DFT results

* otherwise hydrogen-terminated Si(110) surface, band of the Si-Si stretch of SiH2 bonded to two Si (mixed with the Si-Si stretch of SiH3 bonded to Si; motion of the slab's own bonds; one mode per cell) at the reacting site after the step Si2H6(g) → Si2H5* + H* (at two bonded surface atoms (bare Si and bare Si)), A$_{cell}$ = 1.3 nm²: DFT (PBEsol) (remark: not checked against measurements; the product may have lower forms; rough, from few k-points) infrared intensity (per cell, summed over both in-plane directions) 11 km/mol